{"formula": "MnFe5CoGe", "sg": "P2/m", "xc": "HISS", "density of states within about 0.4 eV of the Fermi level [states/eV per atom]": 0.244, "spin polarisation near the Fermi level [%]": -23.43, "largest spin moment on one atom [μB]": 3.869}
{"formula": "La2Y3PdPt", "sg": "P-1", "case": "(001)-plane biaxial strain: +0.75%", "xc": "N12", "density of states within about 0.4 eV of the Fermi level [states/eV per atom]": 1.366}
{"formula": "Pt2NiSi", "sg": "Fmmm", "case": "with the lattice vectors of Pt2NiGe", "xc": "r²SCAN", "remark": "doubtful: the average over energy may be far from the value at the Fermi level itself, and can even change the other way", "density of states within about 0.4 eV of the Fermi level [states/eV per atom]": 0.527}
{"formula": "Hf4SnSe5Te5", "sg": "P3m1", "xc": "r2SCAN+rVV10", "density of states within about 0.4 eV of the Fermi level [states/eV per atom]": 0.183}
{"formula": "SrMnIrAs2", "sg": "F222", "case": "under uniaxial strain of +1.6% in the [001] direction, other dimensions fixed", "xc": "optPBE-vdW", "density of states within about 0.4 eV of the Fermi level [states/eV per atom]": 0.533, "largest spin moment on one atom [μB]": 2.738, "energy relative to the unstrained cell [meV/atom]": 1.188, "uniaxial stress, positive in tension [GPa]": 1.318}
{"formula": "hexagonal Mg2Ni", "sg": "P6222", "xc": "r2SCAN+rVV10", "density of states within about 0.4 eV of the Fermi level [states/eV per atom]": 0.476}
{"formula": "Fe5Pt6Ni", "sg": "Cmmm", "xc": "TM", "density of states within about 0.4 eV of the Fermi level [states/eV per atom]": 0.762, "spin polarisation near the Fermi level [%]": -51.34, "largest spin moment on one atom [μB]": 3.171}
{"formula": "LaCoNb2O7Br", "sg": "P4/mmm", "case": "(001)-plane biaxial strain: +1.5%", "xc": "AM05", "density of states within about 0.4 eV of the Fermi level [states/eV per atom]": 0.391, "spin polarisation near the Fermi level [%]": -76.21, "largest spin moment on one atom [μB]": 2.511}
{"formula": "Hf2TiSnTe6S2", "sg": "P2/m", "xc": "rev-vdW-DF2", "density of states within about 0.4 eV of the Fermi level [states/eV per atom]": 0.415}
{"formula": "Li2Ti3VO8", "sg": "P4332", "xc": "PBEsol", "remark": "not the ground state", "density of states within about 0.4 eV of the Fermi level [states/eV per atom]": 0.302, "spin polarisation near the Fermi level [%]": 40.22, "shear modulus (Hill average) [GPa]": 68.49, "Young's modulus (Hill average) [GPa]": 175.5, "elastic constant C11 [GPa]": 202.1, "elastic constant C12 [GPa]": 99.70}
{"formula": "Sc2MnAgC", "sg": "P4/mmm", "case": "+2.25% [001]/[110] shear strain", "xc": "PBEsol", "density of states within about 0.4 eV of the Fermi level [states/eV per atom]": 0.732, "largest spin moment on one atom [μB]": 2.212, "energy relative to the unstrained cell [meV/atom]": 1.465, "shear stress [GPa]": 1.337}
{"formula": "Ba2NiO3F", "sg": "P4/nmm", "xc": "r2SCAN+rVV10", "density of states within about 0.4 eV of the Fermi level [states/eV per atom]": 0.344, "spin polarisation near the Fermi level [%]": 36.84, "largest spin moment on one atom [μB]": 0.962}
{"formula": "4Hb-TaS2", "sg": "P63/mmc", "xc": "rev-vdW-DF2", "density of states within about 0.4 eV of the Fermi level [states/eV per atom]": 0.525}
{"formula": "La5Cd2Sn", "sg": "I4/mcm", "case": "(001) in-plane biaxial strain of -3.6%, no out-of-plane cell relaxation", "xc": "HSE06", "density of states within about 0.4 eV of the Fermi level [states/eV per atom]": 0.976, "energy relative to the unstrained cell [meV/atom]": 26.86, "mean in-plane stress, positive in tension [GPa]": -3.876}
{"formula": "U2Ni3Al", "sg": "P63/mmc", "case": "under uniaxial strain of +2.4% in the [11-20] direction, other dimensions fixed", "xc": "PBEsol", "density of states within about 0.4 eV of the Fermi level [states/eV per atom]": 1.796, "spin polarisation near the Fermi level [%]": 21.28, "largest spin moment on one atom [μB]": 0.974, "energy relative to the unstrained cell [meV/atom]": 5.118, "uniaxial stress, positive in tension [GPa]": 4.499}
{"formula": "LaIrSi", "sg": "P213", "case": "pressurized to 1 GPa", "xc": "r²SCAN", "density of states within about 0.4 eV of the Fermi level [states/eV per atom]": 0.353}